DFT results

[GGA-PBEsol] Hf3TiIn (Imm2), +1% uniaxial strain along [100]: average volume per atom = 20.5 Å³/atom
[GGA-PBEsol] InAlPAs (R3m, #160): Debye temperature from elastic constants = 329.8 K
[SevenNet-l3i5 (machine-learned potential)] ScIn3Se6 (R3): lowest ω_opt(Γ) (< 0 if imaginary) = 37.00 cm⁻¹
[GGA-PBEsol] KBaBiI6 (P312, #149) (remark: doubtful: two programs disagree under PBEsol): effective mass of electrons = 1.17 m_0
[SOGGA] Ba2CN2BrI (Cm, #8), at 1.5 GPa: lowest ω_opt(Γ) (< 0 if imaginary) = 58.57 cm⁻¹, mean clamped-ion dielectric constant = 3.878, mean long-wavelength refractive index = 1.969
[r²SCAN] BaSrHf2O6 (R3, #146), +0.75% shear strain between [0001] and [11-20]: average nearest-neighbor distance ⟨dNN⟩ = 2.150 angstrom, shortest center-to-vertex distance in the Sr coordination polyhedron = 2.451 angstrom, longest Sr–X distance (X = first-shell neighbor) = 2.620 angstrom
[PET-MAD-S 1.6 (machine-learned potential)] LiAlTe2 (lithium aluminum ditelluride) (I4/mcm, #140): average volume per atom = 27.4 Å³/atom
[DFT-LDA] GeSe2 (germanium(IV) selenide) (I4_1/amd, #141): DOS near EF (about ±0.2 eV) = 0.314 states/eV per atom
[HSE] Rb2TeBrCl5 (Cm, #8): computed electronic band gap = 3.12 eV
[BEEF-vdW] MgHfPtZn (F-43m, #216): average volume per atom = 17.4 Å³/atom
[r²SCAN] ScAlN2 (R-3m, #166), at 2.5 GPa: average volume per atom = 9.7 Å³/atom
[r²SCAN] CsBeAs (C2/m, #12): enthalpy of formation = -0.58 eV/atom